Formula	Space group	System	Theory	Work function [eV]
Sc5O4	P-3m1	(01-13) facet	r2SCAN	2.32